| Crystal | Space group | System | measured | Functional | Remark | Enthalpy of formation [eV per atom] |
|---|---|---|---|---|---|---|
| copper indium sulfide (CuInS$_{2}$) | - | freestanding sheet | - | PET-MAD-S 1.6+D3(BJ) (machine-learned potential) | - | -0.35 |
| Mg$_{2}$SnSiN$_{4}$ | I-4 | - | - | PET-OMAD-S+D3(BJ) (machine-learned potential) | - | -0.94 |
| Pt5NiGe2Si | Pm | - | - | DFT-PBEsol | doubtful: it includes the strain energy of another functional's geometry | -0.47 |
| In$_{4}$Al$_{2}$As$_{3}$Sb$_{3}$ | P3m1 | - | - | LAK | doubtful: it includes the strain energy of another functional's geometry | -0.34 |
| ZrTaTi$_{2}$Si$_{4}$ | Pmmm | - | - | DFT-PBEsol | - | -0.53 |
| CaSrPb$_{2}$O$_{6}$ | P4/mmm | - | - | SCAN | doubtful: it includes the strain energy of another functional's geometry | -1.74 |
| NbHfSe2Te2 | P2/m | - | - | DFT-PBE | doubtful: it includes the strain energy of another functional's geometry | -0.80 |
| ordered Hg$_{0.5}$Zn$_{0.5}$Te | P-4m2 | - | - | PET-OMat-S+D3(BJ) (machine-learned potential) | - | -0.22 |
| VN | P63mc | - | VN (Fm-3m): formation enthalpy = -1.13 eV/atom (298 K) | DFT-r2SCAN | doubtful: it includes the strain energy of another functional's geometry | -0.98 |
| KAu$_{4}$In$_{6}$ | P-6m2 | - | - | DFT (LDA) | doubtful: it includes the strain energy of another functional's geometry | -0.29 |
| InSn | C2/m | - | - | revTPSS | - | -0.06 |
| Li$_{5}$Ni$_{9}$P$_{7}$ | P-6 | - | - | DFT-PBE | - | -0.65 |
| ZrSiGeC | R3m | - | - | WC | - | 0.00 |
| layered perovskite Sr$_{2}$VO$_{4}$ | - | - | - | WC | doubtful: it includes the strain energy of another functional's geometry | -3.04 |
| CdBe$_{3}$SeTe$_{3}$ | Pmm2 | - | - | DFT-r2SCAN | doubtful: it includes the strain energy of another functional's geometry | -0.53 |
| Zr$_{2}$SiO$_{3}$ | P-6m2 | - | - | MACE-MPA-0 (machine-learned potential) | doubtful: it relaxed to a cell whose proportions differ from the given one's by over 8% | -1.92 |
| WTiSe$_{4}$ | P-6m2 | - | - | DFT (LDA) | doubtful: it includes the strain energy of another functional's geometry | -0.80 |
| In$_{2}$GaAlSb$_{4}$ | Cm | - | - | revTPSS | doubtful: it includes the strain energy of another functional's geometry | -0.04 |
| ordered Zr$_{0.25}$Ti$_{0.75}$Si | Pm | - | - | DFT-PBEsol | - | -0.87 |
| HfMoN$_{2}$ | P-6m2 | - | - | MACE-MPA-0 (machine-learned potential) | - | -0.93 |
| CdZn5Se6 | Amm2 | - | - | PBE+D3(BJ) | - | -0.32 |
| TlAlH$_{4}$ | I4/mcm | - | - | DFT-r2SCAN | doubtful: it includes the strain energy of another functional's geometry | 0.07 |
| ordered InSe$_{0.5}$S$_{0.5}$ | P-6m2 | - | - | PBE+D3 | - | -0.56 |
| Ti4VCN4 | R3m | - | - | PW91 | - | -1.73 |